Simulation summary

crystal  system  functional  remark  result
CuCl(110) slab  ligand transfer Cl* + CF3COOH → CF3COO* + HCl, which hands CF3COO to a top Cu atom (originally bonded to 3 Cl), in-plane supercell area: 1.60 nm2  ωB97M-V//r²SCAN+rVV10  r2SCAN+rVV10 missed its lab check on barriers; a higher saddle may lie on the way; no saddle was found; the ligand ends on another atom; the whole slab distorted, so it may not be the real surface  effective activation energy Ea,eff (largest uphill climb from any state to a later one, desorption included) 1.50 eV
Ge-substituted Hf0.5Zr0.5O2 (monoclinic, P21/c) with a Ge cation fraction of 6.25%  εxx = εyy = -1% referred to the polar phase's (111) plane, this phase's own lowest-energy orientation, one SQS realization, Hf15Zr15Ge2O64  DFT-PBEsol  not checked against measurements; the monoclinic phase is strongly distorted  shortest pseudocubic lattice parameter 5.042 Å; middle pseudocubic lattice parameter 5.145 Å; longest pseudocubic axis 5.361 Å
4H-carborundum  Ca-on-Si substitution, at a cubic (k) Si lattice site, total spin moment 1 μB in the +1 charge state and 2 μB in the 0 charge state  DD-r²SCAN  the spin is unsure; may be a broken-symmetry spin state; such barriers missed their lab check, and real ones can be far lower  Marcus barrier height for hole trapping at the defect with charge 0 0.10 eV
dissociative electron capture by gaseous GeH2I2 to give GeHI2⁻ and atomic hydrogen  -  B2GP-PLYP-D3(BJ)//ωB97X-D3(BJ)  not checked against measurements  Eth (thermochemical, 0 K) -0.01 eV
InGaZnO4 in the amorphous phase  Ga atom (bonded to 4 O; 3.05 Å from the defect) at an O vacancy (charge 0; the missing O was bonded to 1 In, 1 Ga and 1 Zn; nearest metals Zn at 1.7 Å, Ga at 1.7 Å, In at 2.5 Å, Ga at 2.6 Å and In at 2.9 Å)  HSE06 on r²SCAN geometries  such values missed their lab check; a learned potential made the glass; includes a lasting rearrangement of the glass  nuclear quadrupole coupling constant C_Q of ⁷¹Ga 24.9 MHz
the reaction Ti(CH3)Cl* → TiCl* + CH3* on Al-terminated γ-TiAl(110)  -  harmonic transition-state theory on optB88-vdW//rev-vdW-DF2  the same calculation in rev-vdW-DF2 missed its lab check on barriers  log₁₀ of the forward rate constant kf (s⁻¹) at 200 °C 2.5; log₁₀ of the forward rate constant kf (s⁻¹) at 300 °C 4.5; log₁₀ of the forward rate constant kf (s⁻¹) at 400 °C 5.9; log10(k_rev/s⁻¹) at 300 °C, per site at unit coverages 8.9
the reaction SiClF* → SiF* + Cl* on Si-terminated hexagonal MoSi2(10-11)  -  optB88-vdW//rev-vdW-DF2  the same calculation in rev-vdW-DF2 missed its lab check; the surface itself rearranges  forward activation barrier from the adsorbed reactant 0.48 eV
polar orthorhombic ZrO2 with Si substituting for 6.25% of the cations  (001) film, -2% biaxial strain, Zr30Si2O64 SQS cell, homogeneous polarization switching with polar and spacer layers interchanged  r²SCAN+rVV10  not checked against measurements; the path passes a structure below both polar states  ferroelectric switching barrier 10.8 meV per formula unit
gaseous C6F6⁺  doublet, cation of: hexafluorobenzene  ωB97X-D3(BJ)  -  minimum C-F bond length 1.284 Å; largest carbon–fluorine bond length 1.302 Å; shortest C–C bond length 1.365 Å; longest C–C bond 1.429 Å
elemental silicon (Si)  interstitial Co atom next to a substitutional B atom, charge 0, spin 1, about C3v symmetry, nucleus: Si with 4 Si at 2.36 to 2.41 Å and 1 Co at 2.44 Å, 2.44 Å from the atom with the most spin, mean of 3 alike  r²SCAN on HSE06 geometries  the isotropic part lacks core polarization  Si-29 contact hyperfine constant -12.7 MHz; axial component b of the ²⁹Si hyperfine tensor (A∥ = a + 2b) 1.69 MHz
single zinc solute atom on a substitutional site 4.6 Å below the (10-10) surface of ruthenium  -  rev-vdW-DF2  -  vertical position of Zn above the clean surface's outermost atoms -4.61 Å; off-site displacement of Zn 0.01 Å; nearest-neighbor Zn–Ru distance 2.67 Å; q_Bader(Zn) 0.28 e; largest atomic displacement in the host lattice 0.04 Å
gas-phase dissociation GeEtCl⁺ → GeEt + Cl⁺  -  ωB97M-V//ωB97X-D3(BJ)  not checked against measurements  D(0 K) 8.70 eV